Relaxed structures from a DFT study of the reaction O-H* + O-B(OH)2* → (O)2B(OH)* + H2O (condensation; following O-H* + BCl3 → O-BCl2* + HCl and then O-BCl2* + H2O → O-BCl(OH)* + HCl and then O-BCl(OH)* + H2O → O-B(OH)2* + HCl; the grafted B is bonded to one O of the surface) on hydroxylated α-Al2O3(0001), with 15.3 bridging OH per nm²

They can include metastable forms, forms that only their symmetry keeps from distorting, and reference structures, such as a clean host or a free molecule. Many lattices were held, and may come from another functional. Learned potentials proposed many of the starting structures, and made any amorphous part.

A slab (49 Al, 1 B, 20 H and 85 O atoms), relaxed in r2SCAN+rVV10 with the first 35 atoms held:
155
Lattice="12.5758 0 0 -6.2879 10.891 0 0 0 22.5" pbc="T T F"
Al 0.001 0 6
Al 8.085 1.556 6
Al 3.594 3.112 6
Al -0.897 4.668 6
Al 7.187 6.224 6
Al 2.696 7.78 6
Al -1.796 9.335 6
O 11.002 0.59 6.137
O 1.299 1.069 6.137
O 3.871 1.453 6.137
O 6.511 2.146 6.137
O 9.383 2.625 6.137
O -0.621 3.009 6.137
O 2.019 3.702 6.137
O 4.892 4.181 6.137
O 7.464 4.565 6.137
O -2.472 5.258 6.137
O 0.401 5.737 6.137
O 2.972 6.121 6.137
O 5.612 6.814 6.137
O -4.091 7.293 6.137
O -1.519 7.677 6.137
O 1.121 8.369 6.137
O 3.994 8.848 6.137
O 6.565 9.233 6.137
O -3.37 9.925 6.137
O -0.498 10.404 6.137
O 2.074 10.788 6.137
Al 5.39 1.038 7.002
Al 0.899 2.594 7.002
Al 8.984 4.149 7.002
Al 4.492 5.705 7.002
Al 0.001 7.261 7.002
Al -4.49 8.817 7.002
Al 3.594 10.373 7.002
Al 2.694 0.517 7.277
Al 10.779 2.073 7.281
Al 6.291 3.63 7.277
Al 1.797 5.189 7.277
Al -2.695 6.743 7.277
Al 5.389 8.299 7.282
Al 0.901 9.854 7.279
O 4.278 0.068 8.278
O 6.79 0.56 8.279
O 9.6 0.933 8.279
O -0.217 1.624 8.286
O 2.296 2.111 8.274
O 5.111 2.485 8.275
O 7.873 3.177 8.28
O 10.386 3.669 8.281
O 0.616 4.041 8.278
O 3.376 4.729 8.277
O 5.889 5.223 8.274
O 8.701 5.598 8.274
O -1.114 6.293 8.274
O 1.401 6.786 8.278
O 4.207 7.152 8.279
O 6.968 7.846 8.275
O -3.095 8.34 8.271
O -0.282 8.714 8.277
O 2.477 9.403 8.282
O 4.988 9.895 8.28
O -4.779 10.268 8.277
Al 3.599 3.103 9.133
Al -0.897 4.67 9.148
Al 7.187 6.222 9.145
Al -1.8 9.335 9.144
Al 8.093 1.555 9.155
Al 2.7 7.787 9.168
Al 6.283 10.886 9.162
Al 5.399 1.034 9.608
Al 0.888 2.58 9.603
Al 8.984 4.149 9.609
Al 4.498 5.705 9.603
Al -0.002 7.273 9.597
Al -4.507 8.824 9.605
Al 3.594 10.37 9.62
O 0.214 5.633 10.436
O 8.295 7.188 10.442
O -1.526 7.909 10.448
O 8.364 0.124 10.467
O 11.185 0.487 10.476
O 1.107 0.96 10.464
O 3.869 1.671 10.455
O 6.701 2.035 10.466
O 9.207 2.527 10.474
O -0.594 3.249 10.498
O 2.199 3.573 10.457
O 4.701 4.066 10.455
O 7.463 4.791 10.454
O -2.282 5.148 10.458
O 2.968 6.328 10.451
O 5.796 6.696 10.46
O 1.303 8.241 10.48
O 3.791 8.735 10.467
O 6.551 9.456 10.462
O -3.189 9.819 10.454
O -0.68 10.297 10.467
Al 1.815 5.17 11.28
Al 2.682 0.513 11.379
Al 10.795 2.09 11.412
Al 6.296 3.638 11.386
Al -2.715 6.751 11.356
Al 5.368 8.285 11.413
Al 0.914 9.843 11.385
Al 12.536 0 11.737
Al 8.07 1.578 11.726
Al 3.601 3.104 11.691
Al -0.907 4.726 11.723
Al 7.171 6.253 11.708
Al -1.825 9.366 11.706
Al 2.671 7.748 11.776
O 8.71 5.766 12.544
O 6.951 0.43 12.611
H 4.818 0.61 12.64
O 9.612 1.131 12.581
O -0.412 1.536 12.641
O 2.44 2.014 12.601
O 5.127 2.643 12.559
O 7.658 3.104 12.625
O -1.993 3.586 12.631
O 3.209 4.639 12.559
O 6.038 5.131 12.588
O -1.344 6.282 12.579
O 1.546 6.597 12.63
H -0.703 7.017 12.557
O 4.22 7.359 12.602
O 6.778 7.771 12.601
O -2.971 8.244 12.575
H 7.527 8.391 12.616
O -0.291 8.861 12.569
O 2.256 9.291 12.632
O 5.104 9.769 12.59
O -4.77 10.441 12.556
O -2.225 10.884 12.62
H 0.379 2.097 12.694
H 8.406 3.727 12.655
O 0.615 4.512 12.743
H 4.418 6.415 12.704
H 3.041 9.867 12.673
H 7.363 0.143 13.432
H 2.82 1.689 13.423
H 2.869 4.467 13.44
H 6.389 4.885 13.448
B 0.966 5.663 13.428
H -2.625 7.964 13.426
H 5.349 9.407 13.446
H 9.769 1.392 13.489
H 5.319 2.896 13.463
H -1.57 3.329 13.457
H 8.89 6.01 13.453
H -0.14 9.153 13.469
H -4.603 10.63 13.48
O 0.859 5.751 14.789
H 1.235 6.581 15.098

A slab (49 Al, 1 B, 20 H and 85 O atoms), relaxed in r2SCAN+rVV10 with the first 35 atoms held:
155
Lattice="12.5758 0 0 -6.2879 10.891 0 0 0 22.5" pbc="T T F"
Al 0.001 0 6
Al 8.085 1.556 6
Al 3.594 3.112 6
Al -0.897 4.668 6
Al 7.187 6.224 6
Al 2.696 7.78 6
Al -1.796 9.335 6
O 11.002 0.59 6.137
O 1.299 1.069 6.137
O 3.871 1.453 6.137
O 6.511 2.146 6.137
O 9.383 2.625 6.137
O -0.621 3.009 6.137
O 2.019 3.702 6.137
O 4.892 4.181 6.137
O 7.464 4.565 6.137
O -2.472 5.258 6.137
O 0.401 5.737 6.137
O 2.972 6.121 6.137
O 5.612 6.814 6.137
O -4.091 7.293 6.137
O -1.519 7.677 6.137
O 1.121 8.369 6.137
O 3.994 8.848 6.137
O 6.565 9.233 6.137
O -3.37 9.925 6.137
O -0.498 10.404 6.137
O 2.074 10.788 6.137
Al 5.39 1.038 7.002
Al 0.899 2.594 7.002
Al 8.984 4.149 7.002
Al 4.492 5.705 7.002
Al 0.001 7.261 7.002
Al -4.49 8.817 7.002
Al 3.594 10.373 7.002
Al 2.695 0.519 7.281
Al 10.778 2.072 7.278
Al 6.289 3.63 7.279
Al 1.799 5.187 7.277
Al -2.695 6.744 7.276
Al 5.39 8.299 7.28
Al 0.9 9.855 7.28
O 4.278 0.07 8.284
O 6.787 0.56 8.279
O 9.598 0.931 8.277
O -0.215 1.621 8.279
O 2.295 2.115 8.281
O 5.109 2.49 8.282
O 7.867 3.177 8.281
O 10.377 3.669 8.272
O 0.615 4.044 8.28
O 3.378 4.726 8.28
O 5.889 5.223 8.278
O 8.698 5.598 8.273
O -1.117 6.291 8.273
O 1.397 6.782 8.276
O 4.209 7.152 8.275
O 6.973 7.849 8.274
O -3.09 8.343 8.273
O -0.279 8.712 8.281
O 2.476 9.399 8.281
O 4.99 9.894 8.275
O -4.772 10.27 8.277
Al -0.907 4.665 9.136
Al 7.188 6.228 9.142
Al 8.087 1.551 9.154
Al 3.599 3.104 9.157
Al 2.698 7.778 9.158
Al -1.794 9.338 9.153
Al 6.288 10.887 9.156
Al 5.391 1.037 9.617
Al 0.887 2.583 9.603
Al 8.971 4.147 9.605
Al 4.497 5.708 9.603
Al -0.003 7.273 9.598
Al -4.487 8.828 9.605
Al 3.591 10.368 9.612
O -0.633 3.234 10.45
O 0.193 5.638 10.446
O 2.964 6.32 10.439
O 8.314 7.19 10.444
O 8.359 0.118 10.461
O 11.188 0.478 10.462
O 1.114 0.969 10.469
O 3.874 1.691 10.471
O 6.69 2.038 10.474
O 9.188 2.518 10.462
O 2.198 3.586 10.472
O 4.689 4.089 10.488
O 7.46 4.793 10.461
O -2.296 5.148 10.453
O 5.809 6.707 10.451
O -1.518 7.904 10.455
O 1.314 8.22 10.488
O 3.806 8.733 10.453
O 6.571 9.467 10.453
O -3.176 9.82 10.466
O -0.671 10.293 10.47
Al 1.752 5.173 11.282
Al 2.705 0.529 11.39
Al 10.771 2.066 11.383
Al 6.286 3.646 11.392
Al -2.688 6.751 11.374
Al 5.404 8.316 11.386
Al 0.926 9.829 11.391
Al 12.556 0.022 11.734
Al 8.052 1.574 11.726
Al 3.567 3.17 11.75
Al -0.956 4.68 11.7
Al 7.194 6.267 11.698
Al 2.722 7.751 11.744
Al -1.8 9.36 11.722
O 6.943 0.422 12.612
O 9.595 1.102 12.559
O -0.433 1.549 12.624
O 2.458 2.011 12.616
O 5.108 2.696 12.584
O 7.645 3.107 12.627
O 10.504 3.553 12.595
O 0.572 4.214 12.552
O 6.034 5.168 12.596
O 8.719 5.772 12.553
O -1.32 6.209 12.61
H -0.59 6.851 12.642
O 4.291 7.365 12.575
O 6.807 7.789 12.587
O -2.931 8.228 12.599
H 7.557 8.407 12.612
O -0.257 8.84 12.559
O 2.285 9.28 12.614
O 5.125 9.786 12.578
O -4.756 10.449 12.559
O -2.205 10.88 12.628
H 4.844 0.596 12.651
H 0.313 2.174 12.653
H 8.408 3.711 12.656
O 3.128 4.676 12.674
O 1.762 6.512 12.715
H 4.651 6.465 12.651
H 3.056 9.873 12.662
H 7.337 0.142 13.443
H 2.852 1.703 13.438
H -1.677 3.271 13.425
H 0.61 4.558 13.449
B 2.594 5.669 13.433
H -2.556 7.947 13.438
H 5.369 9.411 13.428
H 9.781 1.324 13.472
H 5.32 2.921 13.49
H 6.395 4.922 13.452
H 8.878 6.042 13.458
H -0.057 9.051 13.472
H -4.597 10.658 13.48
O 2.704 5.774 14.792
H 3.296 5.105 15.144

A slab (49 Al, 1 B, 20 H and 85 O atoms), relaxed in r2SCAN+rVV10 with the first 35 atoms held:
155
Lattice="12.5758 0 0 -6.2879 10.891 0 0 0 22.5" pbc="T T F"
Al 0.001 0 6
Al 8.085 1.556 6
Al 3.594 3.112 6
Al -0.897 4.668 6
Al 7.187 6.224 6
Al 2.696 7.78 6
Al -1.796 9.335 6
O 11.002 0.59 6.137
O 1.299 1.069 6.137
O 3.871 1.453 6.137
O 6.511 2.146 6.137
O 9.383 2.625 6.137
O -0.621 3.009 6.137
O 2.019 3.702 6.137
O 4.892 4.181 6.137
O 7.464 4.565 6.137
O -2.472 5.258 6.137
O 0.401 5.737 6.137
O 2.972 6.121 6.137
O 5.612 6.814 6.137
O -4.091 7.293 6.137
O -1.519 7.677 6.137
O 1.121 8.369 6.137
O 3.994 8.848 6.137
O 6.565 9.233 6.137
O -3.37 9.925 6.137
O -0.498 10.404 6.137
O 2.074 10.788 6.137
Al 5.39 1.038 7.002
Al 0.899 2.594 7.002
Al 8.984 4.149 7.002
Al 4.492 5.705 7.002
Al 0.001 7.261 7.002
Al -4.49 8.817 7.002
Al 3.594 10.373 7.002
Al 2.695 0.518 7.279
Al 10.778 2.073 7.279
Al 6.29 3.63 7.279
Al 1.798 5.188 7.277
Al -2.694 6.743 7.277
Al 5.391 8.298 7.278
Al 0.9 9.855 7.28
O 4.276 0.073 8.286
O 6.786 0.561 8.28
O 9.598 0.931 8.278
O -0.215 1.619 8.278
O 2.295 2.113 8.281
O 5.106 2.489 8.284
O 7.868 3.176 8.281
O 10.379 3.668 8.275
O 0.613 4.044 8.28
O 3.379 4.728 8.276
O 5.891 5.222 8.276
O 8.701 5.596 8.275
O -1.117 6.293 8.274
O 1.397 6.785 8.275
O 4.211 7.153 8.272
O 6.976 7.847 8.274
O -3.089 8.344 8.273
O -0.28 8.716 8.281
O 2.476 9.4 8.281
O 4.99 9.893 8.273
O -4.773 10.27 8.277
Al -0.907 4.668 9.147
Al 7.193 6.223 9.143
Al 8.086 1.552 9.155
Al 3.595 3.108 9.152
Al 2.7 7.779 9.158
Al -1.794 9.34 9.154
Al 6.286 10.885 9.15
Al 5.388 1.042 9.619
Al 0.885 2.583 9.598
Al 8.979 4.145 9.61
Al 4.502 5.71 9.598
Al -0.004 7.279 9.6
Al -4.484 8.82 9.603
Al 3.587 10.366 9.611
O 0.194 5.645 10.442
O 2.97 6.33 10.426
O 5.817 6.701 10.445
O 8.322 7.185 10.446
O 6.567 9.455 10.448
O 8.357 0.119 10.462
O 11.186 0.47 10.463
O 1.105 0.966 10.473
O 3.864 1.696 10.482
O 6.686 2.04 10.479
O 9.193 2.516 10.467
O -0.626 3.22 10.458
O 2.199 3.593 10.458
O 4.694 4.089 10.48
O 7.464 4.789 10.462
O -2.283 5.136 10.462
O -1.517 7.911 10.456
O 1.312 8.228 10.49
O 3.807 8.733 10.451
O -3.18 9.822 10.464
O -0.677 10.3 10.473
Al 1.76 5.201 11.265
Al 2.693 0.529 11.377
Al 10.778 2.061 11.389
Al 6.286 3.644 11.403
Al -2.671 6.743 11.377
Al 5.405 8.29 11.382
Al 0.921 9.834 11.396
Al 8.055 1.577 11.726
Al 3.572 3.192 11.735
Al -0.918 4.667 11.727
Al 7.205 6.255 11.7
Al 2.728 7.762 11.749
Al -1.809 9.37 11.725
Al 6.25 10.865 11.723
O -4.758 10.458 12.546
O 4.055 0.014 12.623
O 6.941 0.431 12.611
O 9.597 1.1 12.564
O 2.385 2.068 12.611
O 5.085 2.7 12.598
O 7.645 3.104 12.629
O -2.028 3.535 12.612
O 0.631 4.316 12.574
O 3.116 4.689 12.647
O 6.032 5.165 12.584
O 8.731 5.762 12.553
O -1.31 6.206 12.603
O 4.295 7.36 12.569
O 6.816 7.778 12.585
O -2.93 8.229 12.603
H 7.576 8.384 12.602
O -0.269 8.863 12.57
O 2.285 9.29 12.62
O 5.116 9.751 12.575
H 4.812 0.626 12.657
O -0.451 1.478 12.652
H 0.393 1.943 12.698
H 8.396 3.723 12.662
H 4.616 6.446 12.657
O 1.764 6.545 12.707
H -0.564 6.825 12.665
H 3.051 9.89 12.663
H 1.047 3.466 12.755
H 7.331 0.161 13.447
B 2.528 5.637 13.432
H -2.543 7.939 13.434
H 5.358 9.372 13.425
H 9.773 1.345 13.473
H 2.743 1.786 13.46
H 5.248 2.979 13.5
H -1.634 3.285 13.452
H 6.327 4.946 13.471
H 8.891 6.017 13.462
H -0.086 9.107 13.479
H -4.567 10.561 13.477
O 2.708 5.667 14.783
H 2.279 6.44 15.16

A slab (49 Al, 1 B, 20 H and 85 O atoms), relaxed in r2SCAN+rVV10 with the first 35 atoms held:
155
Lattice="12.5758 0 0 -6.2879 10.891 0 0 0 22.5" pbc="T T F"
Al 0.001 0 6
Al 8.085 1.556 6
Al 3.594 3.112 6
Al -0.897 4.668 6
Al 7.187 6.224 6
Al 2.696 7.78 6
Al -1.796 9.335 6
O 11.002 0.59 6.137
O 1.299 1.069 6.137
O 3.871 1.453 6.137
O 6.511 2.146 6.137
O 9.383 2.625 6.137
O -0.621 3.009 6.137
O 2.019 3.702 6.137
O 4.892 4.181 6.137
O 7.464 4.565 6.137
O -2.472 5.258 6.137
O 0.401 5.737 6.137
O 2.972 6.121 6.137
O 5.612 6.814 6.137
O -4.091 7.293 6.137
O -1.519 7.677 6.137
O 1.121 8.369 6.137
O 3.994 8.848 6.137
O 6.565 9.233 6.137
O -3.37 9.925 6.137
O -0.498 10.404 6.137
O 2.074 10.788 6.137
Al 5.39 1.038 7.002
Al 0.899 2.594 7.002
Al 8.984 4.149 7.002
Al 4.492 5.705 7.002
Al 0.001 7.261 7.002
Al -4.49 8.817 7.002
Al 3.594 10.373 7.002
Al 2.695 0.518 7.278
Al 10.779 2.074 7.28
Al 6.291 3.63 7.277
Al 1.797 5.189 7.277
Al -2.694 6.743 7.278
Al 5.39 8.298 7.28
Al 0.9 9.854 7.279
O 4.276 0.066 8.279
O 6.789 0.558 8.279
O 9.599 0.933 8.28
O -0.218 1.624 8.284
O 2.296 2.111 8.273
O 5.11 2.484 8.274
O 7.872 3.177 8.28
O 10.386 3.669 8.281
O 0.614 4.042 8.276
O 3.376 4.732 8.278
O 5.891 5.226 8.273
O 8.702 5.599 8.277
O -1.115 6.292 8.275
O 1.4 6.787 8.276
O 4.209 7.155 8.277
O 6.969 7.846 8.277
O -3.097 8.339 8.274
O -0.284 8.714 8.278
O 2.478 9.404 8.282
O 4.988 9.895 8.28
O -4.778 10.267 8.277
Al 3.6 3.103 9.139
Al 7.189 6.222 9.148
Al -1.801 9.334 9.149
Al 8.09 1.554 9.154
Al -0.897 4.67 9.152
Al 2.7 7.786 9.162
Al 6.285 10.887 9.155
Al 5.393 1.033 9.609
Al 0.89 2.582 9.6
Al 8.985 4.15 9.611
Al 4.499 5.704 9.599
Al -0.006 7.272 9.599
Al -4.503 8.821 9.606
Al 3.592 10.372 9.618
O 2.198 3.574 10.447
O 4.71 4.065 10.444
O 0.218 5.635 10.436
O 2.972 6.346 10.445
O 8.364 0.122 10.467
O 11.185 0.487 10.473
O 1.107 0.958 10.46
O 3.867 1.673 10.457
O 6.701 2.03 10.464
O 9.206 2.525 10.472
O -0.592 3.248 10.495
O 7.461 4.789 10.457
O -2.281 5.145 10.463
O 5.793 6.698 10.461
O 8.287 7.188 10.454
O -1.531 7.906 10.451
O 1.301 8.247 10.477
O 3.793 8.738 10.472
O 6.553 9.455 10.462
O -3.191 9.817 10.458
O -0.685 10.296 10.468
Al 1.827 5.171 11.278
Al 2.687 0.516 11.383
Al 10.795 2.094 11.404
Al 6.292 3.625 11.38
Al -2.716 6.746 11.365
Al 5.372 8.292 11.392
Al 0.903 9.848 11.388
Al 12.543 0.013 11.724
Al 8.072 1.573 11.725
Al 3.584 3.12 11.704
Al -0.89 4.726 11.731
Al 7.152 6.242 11.717
Al -1.827 9.363 11.717
Al 2.638 7.756 11.765
O 4.207 7.307 12.549
O 6.945 0.434 12.605
O 9.617 1.125 12.577
O -0.406 1.544 12.637
O 2.415 2.019 12.577
O 5.115 2.643 12.558
O 7.662 3.097 12.623
O -1.988 3.582 12.63
H 8.407 3.723 12.647
O 3.18 4.645 12.558
O 6.034 5.101 12.599
H 3.91 5.284 12.62
O 8.697 5.765 12.552
O -1.35 6.269 12.589
O 1.554 6.594 12.637
H -0.683 6.981 12.584
O 6.751 7.761 12.621
O -2.972 8.238 12.587
H 7.507 8.376 12.639
O -0.287 8.858 12.56
O 2.253 9.297 12.635
O 5.124 9.775 12.605
O -4.774 10.436 12.559
O -2.232 10.883 12.622
H 4.805 0.614 12.651
H 0.389 2.105 12.668
O 0.64 4.493 12.727
H 3.029 9.884 12.664
H 7.325 0.147 13.44
H 2.747 1.779 13.446
H -1.557 3.292 13.44
H 6.425 4.821 13.431
B 1.08 5.605 13.442
H -2.607 7.955 13.43
H 5.487 9.484 13.445
H 9.765 1.39 13.485
H 5.272 2.913 13.464
H 8.879 6.013 13.459
H 4.35 7.454 13.485
H -0.096 9.063 13.477
H -4.589 10.654 13.473
O 1.013 5.729 14.801
H 0.64 4.936 15.193

A slab (49 Al, 1 B, 20 H and 85 O atoms), relaxed in r2SCAN+rVV10 with the first 35 atoms held:
155
Lattice="12.5758 0 0 -6.2879 10.891 0 0 0 22.5" pbc="T T F"
Al 0.001 0 6
Al 8.085 1.556 6
Al 3.594 3.112 6
Al -0.897 4.668 6
Al 7.187 6.224 6
Al 2.696 7.78 6
Al -1.796 9.335 6
O 11.002 0.59 6.137
O 1.299 1.069 6.137
O 3.871 1.453 6.137
O 6.511 2.146 6.137
O 9.383 2.625 6.137
O -0.621 3.009 6.137
O 2.019 3.702 6.137
O 4.892 4.181 6.137
O 7.464 4.565 6.137
O -2.472 5.258 6.137
O 0.401 5.737 6.137
O 2.972 6.121 6.137
O 5.612 6.814 6.137
O -4.091 7.293 6.137
O -1.519 7.677 6.137
O 1.121 8.369 6.137
O 3.994 8.848 6.137
O 6.565 9.233 6.137
O -3.37 9.925 6.137
O -0.498 10.404 6.137
O 2.074 10.788 6.137
Al 5.39 1.038 7.002
Al 0.899 2.594 7.002
Al 8.984 4.149 7.002
Al 4.492 5.705 7.002
Al 0.001 7.261 7.002
Al -4.49 8.817 7.002
Al 3.594 10.373 7.002
Al 2.694 0.517 7.278
Al 10.78 2.072 7.28
Al 6.291 3.632 7.28
Al 1.797 5.189 7.276
Al -2.694 6.744 7.277
Al 5.389 8.297 7.283
Al 0.9 9.855 7.277
O 4.272 0.074 8.28
O 6.787 0.566 8.277
O 9.602 0.935 8.277
O -0.214 1.612 8.28
O 2.296 2.109 8.281
O 5.104 2.491 8.283
O 7.872 3.181 8.281
O 10.385 3.673 8.281
O 0.618 4.031 8.268
O 3.376 4.734 8.281
O 5.89 5.223 8.279
O 8.707 5.598 8.283
O -1.117 6.291 8.27
O 1.399 6.786 8.269
O 4.207 7.152 8.283
O 6.974 7.841 8.282
O -3.093 8.341 8.274
O -0.286 8.716 8.267
O 2.479 9.407 8.274
O 4.989 9.89 8.276
O -4.776 10.264 8.283
Al 3.59 3.114 9.145
Al -0.887 4.667 9.135
Al -1.793 9.338 9.14
Al 8.092 1.559 9.151
Al 7.189 6.217 9.153
Al 2.692 7.788 9.162
Al 6.284 10.877 9.156
Al 5.39 1.051 9.609
Al 0.893 2.576 9.598
Al 8.996 4.154 9.615
Al 4.486 5.715 9.611
Al 0.002 7.264 9.594
Al -4.496 8.809 9.612
Al 3.588 10.361 9.611
O 0.214 5.598 10.393
O -1.508 7.91 10.447
O 1.297 8.276 10.438
O 8.361 0.135 10.454
O 11.184 0.461 10.469
O 1.102 0.954 10.478
O 3.864 1.688 10.476
O 6.692 2.05 10.471
O 9.204 2.525 10.469
O -0.622 3.2 10.459
O 2.201 3.584 10.461
O 4.699 4.086 10.475
O 7.482 4.794 10.468
O -2.262 5.147 10.488
O 2.943 6.338 10.457
O 5.807 6.688 10.467
O 8.332 7.187 10.469
O 3.787 8.731 10.461
O 6.552 9.435 10.464
O -3.186 9.812 10.465
O -0.689 10.314 10.453
Al 1.767 5.205 11.339
Al 2.684 0.517 11.369
Al 10.784 2.051 11.395
Al 6.298 3.652 11.399
Al -2.626 6.75 11.391
Al 5.352 8.248 11.416
Al 0.911 9.87 11.363
Al 8.063 1.589 11.721
Al 3.59 3.16 11.705
Al -0.882 4.641 11.698
Al 7.228 6.255 11.717
Al -1.814 9.376 11.703
Al 6.237 10.832 11.727
Al 2.63 7.762 11.755
O 1.36 6.667 12.526
O -0.266 8.921 12.536
O 4.049 0.012 12.615
O 6.935 0.456 12.597
H 4.81 0.62 12.643
O 9.598 1.104 12.565
O 2.401 2.054 12.622
O 5.102 2.684 12.586
O 7.663 3.108 12.632
O -2.001 3.541 12.614
O 0.658 4.256 12.59
O 3.169 4.711 12.572
O 6.077 5.146 12.598
O 8.789 5.784 12.574
O -1.064 6.231 12.583
O 4.172 7.344 12.601
O 6.784 7.756 12.614
O -2.856 8.197 12.632
H 7.505 8.406 12.625
O 2.247 9.307 12.617
O 5.095 9.724 12.589
O -4.761 10.433 12.55
O -0.459 1.442 12.669
H 1.059 3.382 12.653
H 8.417 3.723 12.665
H 4.346 6.394 12.694
H 3.04 9.871 12.659
H 0.386 1.894 12.765
B 0.106 6.758 13.122
H 7.332 0.156 13.42
H 2.788 1.725 13.441
H 2.734 4.689 13.428
H 9.771 1.348 13.474
H 5.289 2.952 13.486
H -1.609 3.298 13.458
H 6.411 4.897 13.463
H 8.905 6.075 13.481
H -2.417 7.945 13.451
H -0.145 9.158 13.458
H 5.324 9.367 13.451
H -4.567 10.541 13.481
O 0.039 7.126 14.466
H 0.921 7.358 14.773

A slab (49 Al, 1 B, 20 H and 85 O atoms), relaxed in r2SCAN+rVV10 with the first 35 atoms held:
155
Lattice="12.5758 0 0 -6.2879 10.891 0 0 0 22.5" pbc="T T F"
Al 0.001 0 6
Al 8.085 1.556 6
Al 3.594 3.112 6
Al -0.897 4.668 6
Al 7.187 6.224 6
Al 2.696 7.78 6
Al -1.796 9.335 6
O 11.002 0.59 6.137
O 1.299 1.069 6.137
O 3.871 1.453 6.137
O 6.511 2.146 6.137
O 9.383 2.625 6.137
O -0.621 3.009 6.137
O 2.019 3.702 6.137
O 4.892 4.181 6.137
O 7.464 4.565 6.137
O -2.472 5.258 6.137
O 0.401 5.737 6.137
O 2.972 6.121 6.137
O 5.612 6.814 6.137
O -4.091 7.293 6.137
O -1.519 7.677 6.137
O 1.121 8.369 6.137
O 3.994 8.848 6.137
O 6.565 9.233 6.137
O -3.37 9.925 6.137
O -0.498 10.404 6.137
O 2.074 10.788 6.137
Al 5.39 1.038 7.002
Al 0.899 2.594 7.002
Al 8.984 4.149 7.002
Al 4.492 5.705 7.002
Al 0.001 7.261 7.002
Al -4.49 8.817 7.002
Al 3.594 10.373 7.002
Al 2.695 0.518 7.279
Al 10.778 2.073 7.279
Al 6.29 3.63 7.28
Al 1.798 5.188 7.277
Al -2.694 6.743 7.277
Al 5.391 8.298 7.278
Al 0.9 9.856 7.28
O 4.276 0.073 8.286
O 6.786 0.561 8.28
O 9.597 0.93 8.278
O -0.215 1.619 8.278
O 2.294 2.114 8.281
O 5.107 2.489 8.284
O 7.868 3.176 8.282
O 10.379 3.667 8.275
O 0.613 4.044 8.28
O 3.379 4.728 8.276
O 5.891 5.222 8.276
O 8.701 5.596 8.275
O -1.117 6.293 8.274
O 1.397 6.785 8.275
O 4.211 7.153 8.272
O 6.976 7.847 8.274
O -3.089 8.344 8.273
O -0.28 8.716 8.281
O 2.475 9.4 8.281
O 4.99 9.893 8.273
O -4.773 10.27 8.277
Al -0.908 4.668 9.147
Al 7.192 6.223 9.143
Al 8.086 1.552 9.156
Al 3.595 3.108 9.152
Al 2.7 7.779 9.158
Al -1.794 9.34 9.154
Al 6.286 10.885 9.15
Al 5.388 1.042 9.619
Al 0.885 2.583 9.598
Al 8.979 4.144 9.611
Al 4.502 5.71 9.598
Al -0.004 7.279 9.6
Al -4.485 8.819 9.604
Al 3.588 10.366 9.611
O 0.194 5.645 10.443
O 2.97 6.33 10.426
O 5.817 6.702 10.444
O 8.322 7.184 10.445
O 6.567 9.455 10.448
O 8.357 0.119 10.462
O 11.186 0.47 10.463
O 1.105 0.966 10.472
O 3.864 1.696 10.482
O 6.686 2.04 10.479
O 9.193 2.516 10.467
O -0.626 3.22 10.458
O 2.199 3.592 10.457
O 4.693 4.089 10.481
O 7.463 4.788 10.462
O -2.283 5.137 10.461
O -1.517 7.911 10.456
O 1.312 8.228 10.49
O 3.807 8.733 10.452
O -3.18 9.821 10.463
O -0.677 10.3 10.473
Al 1.76 5.2 11.266
Al 2.692 0.529 11.377
Al 10.778 2.061 11.39
Al 6.286 3.644 11.403
Al -2.672 6.743 11.377
Al 5.405 8.291 11.382
Al 0.922 9.834 11.396
Al 8.055 1.578 11.727
Al 3.571 3.192 11.735
Al -0.918 4.668 11.726
Al 7.204 6.255 11.7
Al 2.728 7.761 11.749
Al -1.809 9.37 11.724
Al 6.249 10.865 11.723
O -4.758 10.458 12.545
O 4.055 0.013 12.622
O 6.941 0.431 12.612
O 9.597 1.101 12.565
O -0.45 1.48 12.65
O 2.384 2.068 12.611
O 5.085 2.7 12.598
O 7.644 3.105 12.629
O -2.028 3.536 12.612
O 0.631 4.317 12.575
O 3.116 4.689 12.645
O 6.03 5.166 12.583
O 8.731 5.762 12.552
O -1.31 6.206 12.603
O 4.296 7.359 12.569
O 6.817 7.779 12.585
O -2.931 8.23 12.602
H 7.577 8.383 12.599
O -0.269 8.862 12.569
O 2.284 9.288 12.622
O 5.117 9.751 12.577
H 4.811 0.627 12.657
H 0.395 1.944 12.694
H 8.393 3.726 12.663
H 4.618 6.446 12.655
O 1.765 6.544 12.706
H -0.565 6.826 12.664
H 3.051 9.887 12.667
H 1.044 3.468 12.76
H 7.33 0.164 13.449
B 2.531 5.638 13.431
H -2.548 7.942 13.436
H 5.367 9.372 13.424
H 9.773 1.344 13.474
H 2.738 1.788 13.462
H 5.248 2.977 13.501
H -1.636 3.286 13.453
H 6.315 4.953 13.475
H 8.892 6.01 13.463
H -0.087 9.11 13.477
H -4.565 10.559 13.476
O 2.716 5.671 14.781
H 2.287 6.443 15.159
